Crystal	Space group	System	Functional	Surface energy [J/m2]
Nb5Ga3	I4/mcm, tetragonal	(101) face, 11.3-Å-thick slab	DFT-r2SCAN	2.26